DFT results

Ca2MnTaO6 (space group P-1); r²SCAN+U; occupation n_3d per Mn atom: 4.9; centre of gravity of the occupied Mn 3d states with respect to the top of the valence band: -3.69 eV; occupation n_5d per Ta atom: 2.4; centre of gravity of the occupied Ta 5d states with respect to the top of the valence band: -4.51 eV; occupation n_2p per O atom: 5.1; centre of gravity of the occupied O 2p states with respect to the top of the valence band: -3.06 eV
SrBOF3 (space group P21/c); DFT (r2SCAN); closest B–O contact distance: 1.42 Å; closest B–F contact distance: 1.44 Å; closest Sr–F contact distance: 2.52 Å
Cs2LiPuCl6 (space group Fm-3m); r²SCAN+U; EFG Vzz (Cs): 0.007 ×10²¹ V/m²; η of the EFG at Cs: 0.00; magnitude of CQ(Cs): 0.0006 MHz; highest pure quadrupole resonance frequency of cesium: 0.0001 MHz; EFG Vzz (Li): -0.015 ×10²¹ V/m²; η of the EFG at Li: 0.00
Ta2Ni9Zn (space group P4/mmm); DFT (r2SCAN); absorption cross section per unit volume of a small sphere in water from 400 to 700 nm: 9.1 μm²/μm³; absorption cross section per unit volume of a small sphere in water from 700 to 1350 nm: 2.3 μm²/μm³
Y2AgHg (space group Fm-3m); DFT (r2SCAN); mean Bader atomic volume of yttrium: 17.1 Å³; mean Bader atomic volume of silver: 30.0 Å³; mean Bader atomic volume of mercury: 34.3 Å³
Th3Pd4 (space group R-3); DFT (r2SCAN); real part of the dielectric constant at a wavelength of 633 nm: -2.0; imaginary permittivity ε″ at 633 nm: 16
Cs3NpBr6 (space group P2_1/c); r²SCAN+U; average partial charge on cesium by Bader partitioning: 0.86 e; average partial charge on neptunium by Bader partitioning: 2.00 e; average partial charge on bromine by Bader partitioning: -0.77 e
BaSr2In2As4 (space group C2/m); r²SCAN+rVV10 shifted to the HSE06 gap; n∞: 3.72; high-frequency relative permittivity: 13.8; n at 589 nm: 3.57; birefringence in the long-wavelength limit: 1.339; birefringence at 589 nm: 0.220; direct optical absorption onset E_onset at 1 μm⁻¹: 0.61 eV